{"compound": "AuCoGe2", "space_group": "Pmn21", "system": "(100)-oriented surface, 3.6 Å film", "method": "PBE", "E_vac − EF [eV]": 4.5}
{"compound": "ordered Hf0.5Zr0.5Cl4", "space_group": "P2", "method": "LDA", "mean atomic volume [Å3/atom]": 25}
{"compound": "Ca6As3Br2Cl", "space_group": "P31m", "method": "PET-OMat-S (machine-learned potential)", "mean atomic volume [Å3/atom]": 32}
{"compound": "SrZrTe6", "space_group": "Amm2", "system": "sheet, 1 layer", "method": "vdW-DF-C09", "DOS within ~0.2 eV of EF [states/eV per atom]": 0.369}
{"compound": "Ga3Te2Se", "space_group": "Cm", "system": "2D sheet, 1 layer", "method": "PBE+D3(BJ)", "cleavage energy [J m-2]": 0.3}
{"compound": "ordered Zr0.5Ti0.5Ge", "space_group": "R-3m", "method": "LDA", "DOS within ~0.2 eV of EF [states/eV per atom]": 0.283, "mean Fermi speed [10⁵ m/s]": 3.649}
{"compound": "TiSnSe2Te2", "space_group": "Pm", "system": "sheet, 1 layer", "method": "rev-vdW-DF2", "remark": "doubtful", "E_vac − EF [eV]": 5.4}
{"compound": "GaLiAu", "space_group": "F-43m", "method": "PBE+D4", "DOS within ~0.4 eV of EF [states/eV per atom]": 0.420}
{"compound": "lutetium orthoniobate", "space_group": "P21", "system": "(001)-oriented surface, 5.3 Å film", "method": "LAK", "electron affinity (EA) [eV]": 1.4}
{"compound": "InAl5N6", "space_group": "C2/m", "system": "(010)-oriented surface, 13.3 Å film", "method": "PBE", "electron affinity (EA) [eV]": 4.1}
{"compound": "L12 Pt3Ti", "system": "Zn-on-Pt substitution, 1 in 24", "method": "PBEsol", "lattice parameter a [Å]": 3.895, "mean dopant–neighbour distance over the 12 closest atoms [Å]": 2.748, "change in cell volume per atom [%]": -0.212}
{"compound": "SnO2", "space_group": "I4/m", "system": "(100) surface, 10.7 Å film", "lab value": "SnO2 (P42/mnm): electron affinity 4.8 eV", "method": "PBEsol+D3(BJ)", "electron affinity (EA) [eV]": 6.4}
{"compound": "palladium ditelluride", "system": "thin film exposing the (10-10) face, about 11 Å thick, with I for the outermost Te", "method": "PBE", "E_vac − EF [eV]": 5.2}
{"compound": "Zr3CN2", "space_group": "P-1", "system": "P-on-C substitution, 1 in 4", "method": "PBEsol", "remark": "doubtful: it includes the strain energy of another functional's geometry", "ΔE_sub [eV]": 1.2}
{"compound": "GaCd2CuS4", "space_group": "I-42m", "method": "r2SCAN", "lattice parameter a [Å]": 5.557, "c [Å]": 11.30}
{"compound": "marcasite iron disulphide", "space_group": "Pnnm", "system": "neutral S on the Fe site, 24-atom cell, S-rich", "method": "LDA", "remark": "doubtful: it includes the strain energy of another functional's geometry", "formation energy [eV]": 2.4}